First-principles data

According to PW91, the point defect Sn_{Al} (site 1 of 2) in aluminium fluoride (space group #63) (1 out of 6) has a net spin moment of the cell of 0.999 μB and a largest spin moment on one atom of 0.365 μB.

At the r²SCAN level, the point defect Fe_{Zn} (site 2 of 2) in Mg2CdZn2O5 (space group #160) (25% Fe-doped) (remark: doubtful: the moment doesn't fit the electron count, so bands are partly filled on this k-mesh) shows a net spin moment of the cell of 4.321 μB and a largest spin moment on one atom of 3.786 μB.

At the GGA-PBEsol level, Ag substituting for Mg (site 2 of 2) in MgZnO2 (space group P3m1) (1 in 8) shows a net spin moment of the cell of 0.997 μB and a largest spin moment on one atom of 0.302 μB.

At the GGA-PBEsol level, a neutral Bi vacancy in Bi2O2S (space group I4/mmm) (25-atom cell) (remark: doubtful: the moment doesn't fit the electron count, so bands are partly filled on this k-mesh) shows a net spin moment of the cell of 0.564 μB and a largest spin moment on one atom of 0.061 μB.

According to r²SCAN, the point defect Va_{Ca}× in ordered Sr0.5Ca0.5F2 (space group #123) (48-atom supercell) has a net spin moment of the cell of 2 μB and a largest spin moment on one atom of 0.177 μB.

At the LDA level, the point defect S_{Cl} in cesium hexachlororhenate (space group #225) (1 out of 24) (remark: doubtful: the moment doesn't fit the electron count, so bands are partly filled on this k-mesh) shows a net spin moment of the cell of 10.85 μB and a largest spin moment on one atom of 2.140 μB.

At the WC level, a neutral K vacancy (next to 2 Br and 4 Cl) in K2BrCl (space group P4/mmm) (32-atom cell) (remark: doubtful: the moment doesn't fit the electron count, so bands are partly filled on this k-mesh) shows a net spin moment of the cell of 0.693 μB and a largest spin moment on one atom of 0.121 μB.

At the TPSS level, a neutral Si vacancy (site 1 of 2) in SiO2 (space group P21) (36-atom cell) shows a net spin moment of the cell of 4 μB and a largest spin moment on one atom of 0.770 μB.

According to PBE+D3(BJ), the point defect Sb_{Sn} (site 3 of 3) in HfSn3S8 (space group #8) (1 out of 6) (remark: doubtful: it relaxed to a cell whose proportions differ from the given one's by over 8%) has a net spin moment of the cell of 0.556 μB and a largest spin moment on one atom of 0.078 μB.

At the PBE+D3(BJ) level, the point defect Va_{O}× (3-fold site) in shcherbinaite (vanadium(V) oxide) (28-atom supercell) (remark: doubtful: the moment doesn't fit the electron count, so bands are partly filled on this k-mesh) shows a net spin moment of the cell of 1.876 μB and a largest spin moment on one atom of 0.536 μB.

According to GGA-PBE, the point defect Va_{In}× (site 3 of 4) in In4AlPAs4 (space group #8) (30-atom supercell) (remark: doubtful: the moment doesn't fit the electron count, so bands are partly filled on this k-mesh) has a net spin moment of the cell of 0.569 μB and a largest spin moment on one atom of 0.096 μB.

At the GGA-PBE level, the point defect Cu_{Zr} in ordered Hf0.5Zr0.5O2 (space group #88) (1 out of 4) shows a net spin moment of the cell of 1 μB and a largest spin moment on one atom of 0.531 μB.

According to GGA-PBEsol, the point defect S_{P} (8-fold site) in Sr3P4 (space group #9) (1 out of 16) (remark: doubtful) has a net spin moment of the cell of 0.332 μB and a largest spin moment on one atom of 0.052 μB.

At the r²SCAN level, the point defect Al_{Si} (site 2 of 2) in Si3CO8 (space group #5) (1 out of 12) shows a net spin moment of the cell of 0.999 μB and a largest spin moment on one atom of 0.174 μB.

According to LDA, the point defect Ga_{Cd} in spinel cadmium aluminate (1 out of 8) (remark: doubtful) has a net spin moment of the cell of 0.000 μB and a largest spin moment on one atom of 0.000 μB.

According to r²SCAN+rVV10, P substituting for C in C (space group Fmmm) (1 in 48) (remark: doubtful: the moment doesn't fit the electron count, so bands are partly filled on this k-mesh) has a net spin moment of the cell of 0.556 μB and a largest spin moment on one atom of 0.044 μB.